Simulation summary

ferroelectric lithium tantalate, substitutional Mg impurity at the Li site; r²SCAN with HSE06 band edges (remark: this method missed its lab check on levels); ZPL energy for hole capture by the 0 charge state: 5.17 eV; E$_{rel}$ (h⁺ capture at q = 0): 0.69 eV; mean phonon energy ħω for hole capture at q = 0: 89 meV; lower-bound Huang-Rhys factor for capture of a hole by the defect with charge 0: 7.8; classical nonradiative hole-trapping barrier (defect charge 0 before capture): 7.30 eV; PL FWHM (300 K, hole capture, initial charge 0): 0.60 eV
Mo(110) with its terrace covered by 0.9 F per nm², etch step *MoF + *F → MoF2(g) (the Mo is an adatom, and takes F from the terrace), cell area 1.12 nm²; rev-vdW-DF2//r²SCAN+rVV10 (remark: not checked against measurements; a higher saddle may lie on the way); barrier height: 0.62 eV; transition-state energy relative to the adsorbed products: 0.24 eV
gaseous SiBrI, name: bromoiodosilylene; ωB97M-V//ωB97X-D3(BJ); ionization energy without geometry relaxation: 9.26 eV; adiabatic ionization energy (AIE): 8.99 eV
perovskite phase of BaSnO$_3$, pseudomorphic (001) layer, equibiaxial strain -2%, crystal symmetry I4/mcm, pseudocubic axis convention a ≤ b; DFT (LDA) (remark: the same calculation in r2SCAN+rVV10 missed its lab check; r2SCAN+rVV10 missed a lab check of how strain shifts anatase's soft mode); a-axis soft-mode frequency: 142 cm-1; frequency of the soft mode polarized along b: 142 cm-1; soft-mode frequency along the c axis: 149 cm-1; soft-mode fraction of the ionic dielectric constant along a: 0.25; ratio of the soft-mode dielectric strength to the ionic permittivity along b: 0.25; Δε$_{soft}$/ε$_{ion}$ along c: 0.14
clean NiSi(010) surface (indexed in Pnma with b as the shortest axis), surface Si atom (bonded to 4 Ni and Si, and to C of the adsorbate; level with the adsorbate-free surface's top heavy atom) beside intact adsorbed HCOOH, adsorbate coverage of 0.89 per nm²; r²SCAN on r²SCAN+rVV10 geometries (remark: the thin slab distorts; the surface is metastable, as it has a lower form); ground-state QTAIM charge of Si: 0.89 e; q$_{Bader}$(Si) with the core hole (hole charge included): -0.01 e
InGaZnO4 [P2/m], As migration by the interstitial mechanism, with its cations ordered, path: the lowest for long-range travel along one line, charge +3; DFT (r2SCAN) (remark: a rival form or path lies close; not checked against measurements); lowest principal value of the migration dipole tensor, P$_{saddle}$ − ⟨P$_{ground}$⟩ with the ground state averaged over its orientations (positive when it dilates the lattice): -4.9 eV; intermediate principal value of the saddle-point elastic dipole tensor relative to the orientation-averaged ground state (positive = expansive): 2.3 eV; ΔP$_{max}$, largest principal elastic dipole of the transition state after subtracting the orientation-averaged ground-state dipole (positive for dilatation of the crystal): 8.1 eV
gas-phase dissociative electron attachment e⁻ + MoCp(CO)(NO) → MoCp(CO)⁻ + NO; B2GP-PLYP-D3(BJ)//ωB97X-D3(BJ) (remark: not checked against measurements; a ground state's spin is unsure); thermochemical threshold at 0 K: 3.26 eV
the gas-phase dissociation Zr(NMe2)(OH)3⁺ → Zr(OH)3 + NMe2⁺; ωB97M-V//ωB97X-D3(BJ) (remark: not checked against measurements; a ground state's spin is unsure; the ion is taken intact, though it has a lower isomer); E$_{diss}$ at 0 K: 5.14 eV